Within r2SCAN on HSE06 geometries, Tc on Ga's site in InGaZnO4 [P2/m] (Ga and Zn ordered in rows, charge +2, spin 1, about Cs symmetry, nucleus: Zn with 4 O at 1.93 to 2.05 Å, 3.29 Å from the atom with the most spin, mean of 2 alike) is found to have a quadrupole coupling constant of ⁶⁷Zn of 12.6 MHz and a net spin within the atom's Voronoi cell of 0.005 electrons.